First-principles data

When MoO2Cl2 adsorbed on a full inhibitor layer of acetic acid (bound by AcOH + OH* → C2H3O2* + H2O; 4.5 per nm²), less one molecule per cell, on monoclinic ZrO2(-111), hydroxylated (4.5 bridging OH per nm²) (1.33 nm² supercell) is calculated with transition-state theory on r2SCAN+rVV10 (remark: not checked against measurements; with estimated vibrations), the Arrhenius Ea for molecular desorption at 400 °C is 2.10 eV, the log10 of the pre-exponential for desorption of the adsorbed molecule without reaction, in s⁻¹, at 400 °C is 18.6, the log10(k_des/s⁻¹) for molecular desorption at 250 °C is -1.7, the log10(k_des/s⁻¹) for molecular desorption at 400 °C is 2.8 and the log10(k_des/s⁻¹) for molecular desorption at 550 °C is 5.7. We ran PBE0-D3(BJ)//ωB97X-D3(BJ) on the gas-phase dissociative ionization e⁻ + ZrCpMe2 → ZrMe2⁺ + Cp + 2 e⁻ (remark: not checked against measurements) and found that its thermochemical threshold Eth(0 K) is 10.63 eV. When polar o-ZrO2 with 3.12% of the cations replaced by Ni and 1.56% of the O sites left vacant as compensation (zero external stress, random alloy modelled by one Zr31NiO63 SQS) is calculated with DFT (PBEsol) (remark: not checked against measurements), the isotropic aggregate bulk modulus, (KV + KR)/2 is 201 GPa and the shear modulus G (VRH) is 96 GPa. We ran HISS on an oxygen vacancy (V_O) in the vicinity of the β-Ga2O3(-201)/amorphous Al2O3 interface (1.0 Å into the amorphous Al2O3 from interface 2, total charge +1, reaction: H in the O vacancy → the vacancy + H on a nearby anion) (remark: one path at one site in one model; not checked against measurements) and found that its activation energy of the forward reaction is 3.18 eV, its backward barrier is 0.25 eV and its reaction energy is 2.93 eV. We ran r2SCAN-D4//ωB97X-D3(BJ) on the homogeneous gas-phase silylation step Sn(CH3)4 + SiH4 → Sn(SiH3)(CH3)3 + CH4 (remark: not checked against measurements) and found that its activation enthalpy at 298 K relative to the separated reactants on the singlet surface is 246.3 kJ mol⁻¹. When gaseous Mg(NEt2)(OH)⁻ (doublet, anion of: (diethylamido)(hydroxo)magnesium) is calculated with ωB97X-D3(BJ), the Mg Hirshfeld charge is 0.06 e, the total Hirshfeld charge of the N(C2H5)2 fragment is -0.59 e, the Hirshfeld charge on the hydroxyl group is -0.47 e, the Hirshfeld spin population ρ_spin(Mg) is 0.82, the Hirshfeld spin population on the NEt2 ligand is 0.12 and the integrated spin density on the OH ligand (Hirshfeld partitioning) is 0.06. When amorphous InGaZnO4 (quenching rate = 270 K/ps) with one O atom replaced by N (O site with Ga–O = 1.88 Å, In–O = 2.08, 2.36 Å and Zn–O = 2.28 Å before defect formation) is calculated with DFT (r2SCAN) (remark: a learned potential made the glass; not checked against measurements, and a related check on crystals missed; one site in one model), the reaction energy ΔE for V_O (charge 0) + ½N2 → filled site (charge -1) with EF at the conduction band minimum (negative if favourable) is 0.64 eV and the reaction energy ΔE for V_O (charge +2) + ½N2 → filled site (charge -1) with EF at the conduction band minimum (negative if favourable) is 0.46 eV. We ran rev-vdW-DF2//r2SCAN+rVV10 on the reaction HfI* + 3 F* → Hf vacancy + HfF3I(g) at a top Hf atom (originally bonded to 6 F) on HfF4(100) (1.52 nm² cell) (remark: not checked against measurements) and found that its etch product desorption energy is 2.63 eV. We ran rev-vdW-DF2 on single Li atom on free-standing ML 1H-NbS2 with one empty S column (relaxed adsorption geometry) (remark: the same calculation in r2SCAN+rVV10 missed its lab check) and found that its vertical distance from the sheet midplane is 3.01 angstrom. We ran DFT (r2SCAN) on a Ga atom (neighbours O at 1.82, 1.85 and 1.92 Å; H at 1.60 Å; nearest metal Zn at 2.84 Å; 1.6 Å from the defect) at an O vacancy holding one H (charge -1; as H on metal; the missing O was bonded to 1 In, 1 Ga and 2 Zn; nearest metals Ga at 1.7 Å, Zn at 2.1 Å, In at 2.5 Å, Zn at 2.9 Å and Zn at 3.5 Å) in amorphous InGaZnO_x (In/Ga/Zn molar ratio 4/2/3) (remark: not checked against measurements; a learned potential made the glass; it may ionize in a larger cell; metals trap two of the electrons, and in HSE06 such forms are almost never as stable as charge +1; without the cell's charged background, about 0.2 eV higher per unit of positive charge; with the core hole its sign may differ) and found that its initial-state ΔBE(Ga 1s) vs. the Ga mean in the defect-free film is 0.56 eV and its initial-state gallium 1s core-electron binding energy minus that of the same atom without the defect is 0.60 eV. When an O atom (bonded to 2 Ga and 2 Zn; 3.89 Å from the defect) at an O vacancy holding two H (charge +2; as one H on metal and a hydroxyl; the missing O was bonded to 3 Ga; nearest metals Ga at 1.8 Å, Ga at 1.9 Å, Ga at 2.2 Å, Ga at 3.4 Å and Ga at 3.7 Å) in a-Ga-Zn-O (cation ratio Ga:Zn = 5:1) is calculated with LAK on r2SCAN geometries (remark: such values missed their lab check; a learned potential made the glass), the C_Q(¹⁷O) is 3.07 MHz. When the etch step (*NH)(*O)2SiF + HF(g) → (*NH)(*O)SiF2 + *OH (HF breaking the Si-O back bond; NH in place of one of the site's O neighbours) on α-cristobalite SiO2 cut along the (101) plane and hydroxylated to 4.9 Q³ Si–OH groups per nm² (1.63 nm² surface cell) is calculated with HSE06-D3(BJ)//r2SCAN+rVV10 with a ωB97M-V cluster correction (remark: not checked against measurements), the E_ads of the reactant (negative if bound) is -0.63 eV and the reaction energy from separated reactants to product is 0.40 eV. When the metal atom (of those within 4 Å) whose 1s level changes most at interstitial H (charge +1) in amorphous InGaZnO_x (In/Ga/Zn molar ratio 10/1/1) is calculated with HSE06 ΔSCF on r2SCAN geometries (remark: not checked against measurements; a learned potential made the glass; without the cell's charged background, about 0.2 eV higher per unit of positive charge), the Zn 2p ⟨ΔEb⟩ over 5 Zn sites (zero at the mean Zn binding energy of the film without defects) is 0.33 eV, the lower end of the range of Zn 2p binding-energy shifts ΔEb at 5 Zn sites (zero at the Zn mean of the film without defects) is 0.12 eV and the shift in Zn 2p core-electron binding energy (ΔCEBE) from the Zn average of the film without defects, maximum of 5 zinc sites is 0.55 eV. We ran optB88-vdW//r2SCAN+rVV10 on the reaction MoO2Cl2 → MoO2Cl* + Cl* at a full inhibitor layer of trichloro(propyl)silane (bound by Si(nPr)Cl3 → SiC3H7* + 3 Cl*; 2.0 per nm²) on clean Mo(110) (1.54 nm² supercell) (remark: not checked against measurements; the inhibitors move aside, over an unknown barrier; the top may be a constrained point on the way into the layer) and found that its ETS − E(separated reactants) is -0.78 eV. We ran DFT (r2SCAN) on Co diffusion via vacancies in NiAl (nickel monoaluminide) in Pm-3m (substituting for Al, as a complex with a vacant Al site) (remark: not checked against measurements) and found that its solute–vacancy binding enthalpy at 0 K (positive when the pair is bound) is -0.01 eV. When the gas-phase reaction SiH3(NH2) → SiH2 + NH3 is calculated with ωB97M(2)//PBE0-D3(BJ) (remark: not checked against measurements), the ΔH(298 K) of reaction is 270.0 kJ mol⁻¹. When polar orthorhombic (Pca21) HfO2 with Gd on 12.5% of the cation sites and Nb on 12.5% of the cation sites (stress-free, one quasi-random Hf24Gd4Nb4O64 cell, uniform polarization reversal with the polar and spacer layers swapping roles) is calculated with DFT (PBEsol) (remark: not checked against measurements), the switching barrier Eb is 41.9 meV per formula unit, the energy offset of the reversed-polarization state from the starting state, without dopant migration is -7.5 meV per formula unit and the spontaneous polarization Ps (half the switched charge along c) is 52.9 μC/cm². We ran PBEsol on HSE06 geometries on a nearest-neighbor B_Si–N_Si pair in silicon-I (charge -1, spin 1/2, about C3v symmetry, nucleus: N with 3 Si at 1.83 to 1.84 Å, part of the defect, 3.48 Å from the atom with the most spin) (remark: sensitive to the k-mesh) and found that its isotropic ¹⁴N hfcc is 36.0 MHz, its ¹⁴N dipolar HFCC A_dip (A∥ = A_iso + 2A_dip) is 0.08 MHz, its ¹⁴N nuclear quadrupole coupling constant is -2.95 MHz and its net spin within the atom's Voronoi cell is 0.027 electrons. When a pair of neutral Zr and Xe atoms in vacuum (energies in the center-of-mass system, classical scattering by the repulsive branch of the lowest state identified) is calculated with scalar-relativistic r2SCAN (remark: not checked against measurements), the MTCS at 100 eV is 5.98 Å², the MTCS at 300 eV is 3.63 Å², the MTCS at 1000 eV is 1.93 Å² and the MTCS at 3000 eV is 1.03 Å². We ran hybrid DFT (HSE06) on a Si vacancy near the interface of SiO2 on Si(001) under 1.5% biaxial compression (7.7 Å into the Si from interface 1, at a site bonded to 4 Si) (remark: one site in one model) and found that its net spin magnetic moment in charge state +1 is 1 μB, its d(Si–Si), shortest across the vacancy in the +1 charge state is 2.86 angstrom and its highest Hirshfeld atomic spin density, on Si, q = +1 is 0.43 μB. When the second intermediate in the aqueous cleavage of the Al-O bond of [Al(OH)3-OSi(OH)3]⁻ (a cluster model of a silicate of Al) by HF2⁻ (3 further explicit waters, etchant at 1 mol/L, a path on which the metal first binds the new group; at this point: with the bond whole and a new group other than water on the metal) is calculated with ωB97M-V/SMD//B3LYP-D4 (remark: continuum solvation is poor at so high a charge), the Al-O Wiberg bond order (bond to the leaving group) is 0.51, the charge of the central Al in Knizia's intrinsic atomic orbital scheme is 1.46 e and the IAO-derived partial atomic charge on the O being displaced is -1.07 e. When W at the coincidence-site interface joining Ru(0001) to TiN(001) (one solute atom per 1.01 nm², with TiN strained 3.1% and -0.2% to fit a 16:11 surface-cell match at 4.3° rotation) is calculated with RPBE (remark: not checked against measurements; an idealized interface, with no sites tried inside the TiN), the E_seg,min (from a bulk Ru substitutional site, negative if bound) is -0.35 eV. When the reaction C6H6N* + H2O → aniline + OH* at a full inhibitor layer of aniline (bound by aniline → C6H6N* + ½ H2; 5.4 per nm²) on clean Cu(111) (1.48 nm² supercell) is calculated with RPBE//r2SCAN+rVV10 (remark: r2SCAN+rVV10 missed its lab check on layers' densities and losses; the reference surface relaxed to a lower form), the activation energy from the adsorbed state is 0.20 eV, the ETS − E(separated reactants) is 1.01 eV, the reaction energy from the separated reactants to the adsorbed products is 0.79 eV, the reaction energy to the fully separated products, referenced to the separated reactants is -1.72 eV, the E(separated products) − E(separated reactants), with the surface annealed is -1.97 eV and the byproduct desorption energy, E_des is -2.51 eV. We ran ωB97M-V//ωB97X-D3(BJ) on the AlHCl⁻ + H dissociation channel of isolated AlH2Cl⁻ (remark: not checked against measurements) and found that its energy change on dissociation at 0 K is 2.45 eV. We ran DFT (r2SCAN) on H_i in TaSi2 (tantalum disilicide) in P6222 and found that its relaxation volume V_rel calculated with a supercell of 243 lattice sites is 2.5 Å^3, its nearest defect atom–Si distance is 1.86 angstrom and its Bader net charge of the hydrogen atom forming the defect is -0.62 e. We ran transition-state theory on rev-vdW-DF2//r2SCAN+rVV10 on the reaction C2H3O2* + H2O → AcOH + OH* at a full inhibitor layer of acetic acid (bound by AcOH → C2H3O2* + ½ H2; 5.6 per nm²) on bare TiN(100) (1.78 nm² cell, gas at 10 Pa) (remark: r2SCAN+rVV10 missed its lab check on layers' densities and losses) and found that its Ea,des of the gaseous product at 250 °C (Arrhenius) is 0.72 eV and its base-10 logarithm of the product desorption rate constant in s⁻¹ at 250 °C is 10.7. We ran ωB97M-V/SMD//B3LYP-D4 on the first transition state in the aqueous cleavage of the Si-Si bond of Si(OH)3-SiH3 (a cluster model of silicon) by HF (2 further explicit waters, etchant at 1 mol/L, associative path; at this point: Si-F forms and 2 H transfers) and found that its Wiberg bond index (WBI) for the Si-Si bond to the departing group is 0.87, its charge of the central Si in Knizia's intrinsic atomic orbital scheme is 1.55 e, its IAO-derived partial atomic charge on the Si being displaced is 0.27 e and its Wiberg bond index (WBI) for the incipient Si–F bond is 0.35. We ran ωB97X-D3(BJ) on the reactant complex of the gas-phase ligand exchange TiCpCl3 + AlH3 → TiHCpCl2 + AlH2Cl (in the singlet electronic state) and found that its distance between the Al and Cl atoms that become bonded in the reaction is 2.45 angstrom and its Mayer bond order of the new Al–Cl bond made by the reaction is 0.40. When the gas-phase ion-pair formation e⁻ + CH3CF=CH2 → CH2=CF⁻ + CH3⁺ + e⁻ (parent molecule: 2-fluoropropene) is calculated with B2GP-PLYP-D3(BJ)//ωB97X-D3(BJ) (remark: not checked against measurements), the thermochemical threshold Eth(0 K) is 12.80 eV. We ran r2SCAN+rVV10 on lone Li atom on a substrate-free pristine hexagonal bilayer SiO2 membrane (relaxed adsorption geometry) and found that its QTAIM charge of Li is 0.72 e, its Hirshfeld magnetic moment of Li is 0.17 μB, its net magnetic moment (spin) is 1 μB, its d_min(Li–O) is 2.08 angstrom and its d_min(Li–Si) is 2.70 angstrom. When an F atom (in F2Si; bonded to Si; one of 2 alike) of reacted SiF2 (turned into F2H2NSi (with NH2 from the slab, on Si)) on β-Si3N4(0001) surface with 6.0 NH2 and 6.0 NH groups per nm² (θ = 0.67 nm⁻²) is calculated with HSE06 ΔSCF on r2SCAN+rVV10 geometries (remark: not checked against measurements; other products may be lower), the F 1s binding energy minus that of F bonded to Si in gaseous SiF2 is -2.98 eV. When a pair of neutral Se and Pb atoms in vacuum (ΔE = E_pair − ΣE_atom, lowest electronic state identified) is calculated with scalar-relativistic ωB97M-V (remark: not checked against measurements), the interaction energy at a separation of 0.35 Å is 9565.4 eV, the interaction energy at a separation of 0.4 Å is 6612.9 eV, the interaction energy at a separation of 0.45 Å is 4670.4 eV, the interaction energy at a separation of 0.5 Å is 3327.9 eV, the interaction energy at a separation of 0.6 Å is 1786.7 eV and the interaction energy at a separation of 0.7 Å is 1038.0 eV.